r2SCAN+rVV10 run on Al1 Ga3 Se4 (space group P6_3mc), temp. 600 K finished: lattice thermal conductivity (a) = 12 W/(m K), lattice thermal conductivity (b) = 12 W/(m K), lattice thermal conductivity (c) = 0.44 W/(m K)
r2SCAN+U run on Al1 O6 Sb1 V1 (space group P4_2nm), temp. 600 K finished: lattice thermal conductivity = 9.0 W/(m K), isotopically pure lattice thermal conductivity = 9.1 W/(m K), lattice thermal conductivity in 100 nm grains = 6.3 W/(m K), lattice thermal diffusivity = 2.4 mm²/s, isochoric heat capacity = 3.71 MJ/(m³ K), heat capacity weighted anharmonic linewidth percent of frequency = 2.3
r2SCAN+U run on Cr2 O6 Pd1 (space group Pnnm), temp. 600 K finished: lattice thermal conductivity = 13 W/(m K), isotopically pure lattice thermal conductivity = 13 W/(m K), lattice thermal conductivity in 100 nm grains = 8.4 W/(m K), lattice thermal diffusivity = 3.4 mm²/s, isochoric heat capacity = 3.67 MJ/(m³ K), heat capacity weighted anharmonic linewidth percent of frequency = 1.5
r²SCAN run on iron trigallide (space group P4_2/mnm), temp. 600 K finished: lattice thermal conductivity = 3.0 W/(m K), isotopically pure lattice thermal conductivity = 3.0 W/(m K), lattice thermal conductivity in 100 nm grains = 2.2 W/(m K), lattice thermal diffusivity = 1.1 mm²/s, isochoric heat capacity = 2.61 MJ/(m³ K), heat capacity weighted anharmonic linewidth percent of frequency = 2.6
r2SCAN+rVV10 run on Zn2TeSe (space group R3m), at 300 K finished: lattice thermal conductivity (a) = 12 W/(m K), lattice thermal conductivity (b) = 12 W/(m K), lattice thermal conductivity (c) = 12 W/(m K)
r²SCAN run on In1 S4 Sc1 Zn1 (space group Imma), temp. 300 K finished: lattice thermal conductivity (a) = 5.9 W/(m K), lattice thermal conductivity (b) = 5.1 W/(m K), lattice thermal conductivity (c) = 5.3 W/(m K)
r2SCAN+rVV10 run on H1 I1 Te1 Th1 (space group R3m), temp. 600 K finished: lattice thermal conductivity = 3.1 W/(m K), isotopically pure lattice thermal conductivity = 3.1 W/(m K), lattice thermal conductivity in 100 nm grains = 2.1 W/(m K), lattice thermal diffusivity = 2.3 mm²/s, isochoric heat capacity = 1.34 MJ/(m³ K), heat capacity weighted anharmonic linewidth percent of frequency = 5.8
r2SCAN+rVV10 run on Cd1 Cs1 Se3 Y1 (space group Cmcm), temp. 600 K finished: lattice thermal conductivity (a) = 1.0 W/(m K), lattice thermal conductivity (b) = 0.35 W/(m K), lattice thermal conductivity (c) = 0.73 W/(m K)
r2SCAN+U run on Mo1 O5 U1 (space group Pcca), temp. 300 K finished: lattice thermal conductivity = 7.1 W/(m K), isotopically pure lattice thermal conductivity = 7.1 W/(m K), lattice thermal conductivity in 100 nm grains = 5.0 W/(m K), lattice thermal diffusivity = 3.0 mm²/s, isochoric heat capacity = 2.33 MJ/(m³ K), heat capacity weighted anharmonic linewidth percent of frequency = 2.0
r2SCAN+rVV10 run on strontium phosphide (space group I-42d), temp. 600 K finished: lattice thermal conductivity (a) = 0.79 W/(m K), lattice thermal conductivity (b) = 0.79 W/(m K), lattice thermal conductivity (c) = 0.86 W/(m K)
r²SCAN run on Ba1 Co1 La2 S5 (space group I4/mcm), temp. 300 K finished: lattice thermal conductivity = 1.5 W/(m K), isotopically pure lattice thermal conductivity = 1.5 W/(m K), lattice thermal conductivity in 100 nm grains = 1.2 W/(m K), lattice thermal diffusivity = 0.94 mm²/s, isochoric heat capacity = 1.61 MJ/(m³ K), heat capacity weighted anharmonic linewidth percent of frequency = 3.0
r²SCAN run on Ca1 Ge4 O9 (space group C2), temp. 300 K finished: lattice thermal conductivity = 4.7 W/(m K), isotopically pure lattice thermal conductivity = 4.8 W/(m K), lattice thermal conductivity in 100 nm grains = 3.5 W/(m K), lattice thermal diffusivity = 1.9 mm²/s, isochoric heat capacity = 2.44 MJ/(m³ K), heat capacity weighted anharmonic linewidth percent of frequency = 1.9
r²SCAN run on Ba1 N4 Sr1 Ti2 (space group P4mm), temp. 300 K finished: lattice thermal conductivity = 7.3 W/(m K), isotopically pure lattice thermal conductivity = 7.4 W/(m K), lattice thermal conductivity in 100 nm grains = 5.1 W/(m K), lattice thermal diffusivity = 3.4 mm²/s, isochoric heat capacity = 2.13 MJ/(m³ K), heat capacity weighted anharmonic linewidth percent of frequency = 1.8
r2SCAN+rVV10 run on Bi4MgTe7 (space group P-3m1), at 300 K finished: lattice thermal conductivity (a) = 1.8 W/(m K), lattice thermal conductivity (b) = 1.8 W/(m K), lattice thermal conductivity (c) = 0.49 W/(m K)
r2SCAN+U run on Ba1 Co3 O6 (space group C2/m), temp. 600 K finished: lattice thermal conductivity = 13 W/(m K), isotopically pure lattice thermal conductivity = 13 W/(m K), lattice thermal conductivity in 100 nm grains = 11 W/(m K), lattice thermal diffusivity = 4.3 mm²/s, isochoric heat capacity = 2.96 MJ/(m³ K), heat capacity weighted anharmonic linewidth percent of frequency = 1.4
r²SCAN run on D022 tantalum trialuminide, temp. 600 K (remark: metallic, and in good metals electrons carry most of the heat; by r2SCAN, their part is 30 W/(m K) at 300 K; the lattice part leaves out scattering by electrons, so may be too high) finished: lattice thermal conductivity (a) = 13 W/(m K), lattice thermal conductivity (b) = 13 W/(m K), lattice thermal conductivity (c) = 7.7 W/(m K)
r²SCAN run on double perovskite La2MgGeO6, temp. 300 K finished: lattice thermal conductivity (a) = 2.6 W/(m K), lattice thermal conductivity (b) = 2.6 W/(m K), lattice thermal conductivity (c) = 3.6 W/(m K)
r²SCAN run on F1 Ge1 Sr1 (space group R-3m), temp. 300 K finished: lattice thermal conductivity = 6.7 W/(m K), isotopically pure lattice thermal conductivity = 6.8 W/(m K), lattice thermal conductivity in 100 nm grains = 4.6 W/(m K), lattice thermal diffusivity = 3.6 mm²/s, isochoric heat capacity = 1.86 MJ/(m³ K), heat capacity weighted anharmonic linewidth percent of frequency = 2.0
r²SCAN run on Cr1 Ga1 Se3 (space group Pnma), temp. 600 K finished: lattice thermal conductivity (a) = 2.5 W/(m K), lattice thermal conductivity (b) = 8.8 W/(m K), lattice thermal conductivity (c) = 2.8 W/(m K)
r2SCAN+rVV10 run on S3 Si1 Tl2 (space group P-1), temp. 300 K finished: lattice thermal conductivity = 0.45 W/(m K), isotopically pure lattice thermal conductivity = 0.45 W/(m K), lattice thermal conductivity in 100 nm grains = 0.40 W/(m K), lattice thermal diffusivity = 0.31 mm²/s, isochoric heat capacity = 1.44 MJ/(m³ K), heat capacity weighted anharmonic linewidth percent of frequency = 6.2
r²SCAN run on krieselite (Al2GeO4F2), temp. 600 K finished: lattice thermal conductivity = 9.5 W/(m K), isotopically pure lattice thermal conductivity = 9.6 W/(m K), lattice thermal conductivity in 100 nm grains = 6.7 W/(m K), lattice thermal diffusivity = 2.6 mm²/s, isochoric heat capacity = 3.65 MJ/(m³ K), heat capacity weighted anharmonic linewidth percent of frequency = 1.7
r²SCAN run on scheelite-type SrZnF4, temp. 300 K finished: lattice thermal conductivity = 1.9 W/(m K), isotopically pure lattice thermal conductivity = 1.9 W/(m K), lattice thermal conductivity in 100 nm grains = 1.6 W/(m K), lattice thermal diffusivity = 0.74 mm²/s, isochoric heat capacity = 2.54 MJ/(m³ K), heat capacity weighted anharmonic linewidth percent of frequency = 5.4
r²SCAN run on Li1 Na3 O6 Pb2 (space group C2/m), temp. 300 K finished: lattice thermal conductivity = 2.4 W/(m K), isotopically pure lattice thermal conductivity = 2.4 W/(m K), lattice thermal conductivity in 100 nm grains = 1.8 W/(m K), lattice thermal diffusivity = 0.84 mm²/s, isochoric heat capacity = 2.81 MJ/(m³ K), heat capacity weighted anharmonic linewidth percent of frequency = 7.4
r²SCAN run on LuAP perovskite, temp. 300 K finished: lattice thermal conductivity (a) = 10 W/(m K), lattice thermal conductivity (b) = 12 W/(m K), lattice thermal conductivity (c) = 12 W/(m K); vs lab value: thermal conductivity 11 W/(m K) (perovskite, 298 K, undoped, average of literature values), thermal conductivity 11 W/(m K) (perovskite, single crystal, 298 K, undoped, approximate average of literature data)
r2SCAN+rVV10 run on Ge2 Se4 Si1 (space group P2_1/c), temp. 300 K finished: lattice thermal conductivity = 0.75 W/(m K), isotopically pure lattice thermal conductivity = 0.76 W/(m K), lattice thermal conductivity in 100 nm grains = 0.61 W/(m K), lattice thermal diffusivity = 0.50 mm²/s, isochoric heat capacity = 1.50 MJ/(m³ K), heat capacity weighted anharmonic linewidth percent of frequency = 4.3
r²SCAN run on pyrite-type MgSe2, temp. 600 K finished: lattice thermal conductivity = 3.0 W/(m K), isotopically pure lattice thermal conductivity = 3.1 W/(m K), lattice thermal conductivity in 100 nm grains = 2.5 W/(m K), lattice thermal diffusivity = 1.7 mm²/s, isochoric heat capacity = 1.80 MJ/(m³ K), heat capacity weighted anharmonic linewidth percent of frequency = 3.4
r2SCAN+U run on Ca3 Mn2 O14 Si4 (space group C2/c), temp. 300 K finished: lattice thermal conductivity (a) = 2.0 W/(m K), lattice thermal conductivity (b) = 2.1 W/(m K), lattice thermal conductivity (c) = 1.7 W/(m K)
r2SCAN+rVV10 run on Cs1 Se3 Tb1 Zn1 (space group Cmcm), temp. 300 K finished: lattice thermal conductivity = 1.5 W/(m K), isotopically pure lattice thermal conductivity = 1.5 W/(m K), lattice thermal conductivity in 100 nm grains = 1.2 W/(m K), lattice thermal diffusivity = 1.1 mm²/s, isochoric heat capacity = 1.35 MJ/(m³ K), heat capacity weighted anharmonic linewidth percent of frequency = 1.9
r²SCAN run on orthorhombic antiperovskite Ca3GeO (space group Pnma), temp. 600 K finished: lattice thermal conductivity = 1.5 W/(m K), isotopically pure lattice thermal conductivity = 1.6 W/(m K), lattice thermal conductivity in 100 nm grains = 1.5 W/(m K), lattice thermal diffusivity = 0.80 mm²/s, isochoric heat capacity = 1.94 MJ/(m³ K), heat capacity weighted anharmonic linewidth percent of frequency = 5.7
r²SCAN run on La2 O6 W1 (space group P2_12_12_1), temp. 300 K finished: lattice thermal conductivity (a) = 2.3 W/(m K), lattice thermal conductivity (b) = 2.3 W/(m K), lattice thermal conductivity (c) = 2.4 W/(m K)
r²SCAN run on Ca3VN3 (space group Cmcm), at 600 K finished: lattice thermal conductivity (a) = 3.4 W/(m K), lattice thermal conductivity (b) = 4.0 W/(m K), lattice thermal conductivity (c) = 4.7 W/(m K)
r2SCAN+U run on F11 Mn6 O1 (space group C2), temp. 300 K finished: lattice thermal conductivity = 3.3 W/(m K), isotopically pure lattice thermal conductivity = 3.3 W/(m K), lattice thermal conductivity in 100 nm grains = 2.9 W/(m K), lattice thermal diffusivity = 1.2 mm²/s, isochoric heat capacity = 2.85 MJ/(m³ K), heat capacity weighted anharmonic linewidth percent of frequency = 4.6